Simulation summary

compound, space group, theory, result
SrZn4Ge, "P-6m2, no. 187", r²SCAN, enthalpy of formation -0.2 eV/atom
1T-zirconium(IV) sulfide, "P-3m1, no. 164", r²SCAN+rVV10, V/N 23 Å³ per atom